Simulation summary

w-boron nitride in #186 (-0.75% biaxial strain in the (0001) plane) was studied in PET-OMAD-S (machine-learned potential), where its ΔE vs. the undeformed cell equals 2.172 meV atom⁻¹ and its mean biaxial stress (tension positive) equals -8.003 GPa. Within rigid-ion Morse (force field), orthorhombic zinc orthostannate in #55 (+1% biaxial strain in the (001) plane) is found to have a ΔE vs. the undeformed cell of 2.087 meV atom⁻¹ and a mean biaxial stress (tension positive) of 2.917 GPa. Within PET-MAD-S 1.6 (machine-learned potential), monoclinic SnGeSi6 in #8 (-0.8% biaxial strain in the (010) plane) is found to have a ΔE vs. the undeformed cell of 1.550 meV atom⁻¹ and a mean biaxial stress (tension positive) of -1.368 GPa. orthorhombic WMo in #67 (+0.75% biaxial strain in the (001) plane) was studied in EAM (force field), where its ΔE vs. the undeformed cell equals 2.750 meV atom⁻¹ and its mean biaxial stress (tension positive) equals 3.670 GPa. rhombohedral Ga5P3As2 in #160 (-0.75% biaxial strain in the (0001) plane) was studied in PET-MAD-S 1.6 (machine-learned potential), where its ΔE vs. the undeformed cell equals 1.310 meV atom⁻¹ and its mean biaxial stress (tension positive) equals -1.315 GPa. Within PET-OMat-S (machine-learned potential), ZnCd3S4 in Cm (+3% uniaxial strain along [001], other dimensions held) is found to have a ΔE vs. the undeformed cell of 5.595 meV atom⁻¹ and an axial stress under uniaxial loading (tensile positive) of 2.401 GPa. A nanosheet of Hf2Se3Te (+0.8% biaxial strain in its plane) was studied in PBEsol, where its ΔE vs. the undeformed cell equals 1.064 meV atom⁻¹ and its average in-plane stress (tensile positive) equals 0.575 N/m. trigonal zinc germanium nitride in #156 (+1.5% biaxial strain in the (0001) plane) was studied in LAK, where its ΔE vs. the undeformed cell equals 6.014 meV atom⁻¹ and its mean biaxial stress (tension positive) equals 5.404 GPa. tetragonal MgHg4Te5 in #119 (+2.25% shear strain between [110] and [001]) was studied in PET-MAD-S 1.6 (machine-learned potential), where its ΔE vs. the undeformed cell equals 0.877 meV atom⁻¹ and its shear stress equals 0.379 GPa. Within PET-OMAD-S (machine-learned potential), cubic W6PtAl in #200 (+1.5% biaxial strain in the (001) plane) is found to have a ΔE vs. the undeformed cell of 12.46 meV atom⁻¹ and a mean biaxial stress (tension positive) of 8.421 GPa. GaAlN2 in P3m1 (+3% biaxial strain in the (0001) plane, other dimensions held) was studied in PBE, where its ΔE vs. the undeformed cell equals 27.02 meV atom⁻¹ and its mean biaxial stress (tension positive) equals 12.22 GPa. CsO3Cl in Pmn21 (+3% biaxial strain in the (100) plane) was studied in LDA, where its ΔE vs. the undeformed cell equals 4.593 meV atom⁻¹ and its mean biaxial stress (tension positive) equals 1.316 GPa.